Calculated properties

- monoclinic As₂Se₃, Ag atom occupying an As lattice site, Wyckoff position 4e, coordinated by 3 Se at 2.42 Å on average: r2SCAN+rVV10 minimum Ag–Se interatomic distance in charge state +2 2.62 Å, Δr(Ag) from the lattice site, q = +2 2.05 Å, minimum Ag–Se interatomic distance in charge state 0 2.63 Å, Δr(Ag) from the lattice site, q = 0 1.08 Å, minimum Ag–Se interatomic distance in charge state -1 2.56 Å, Δr(Ag) from the lattice site, q = -1 0.17 Å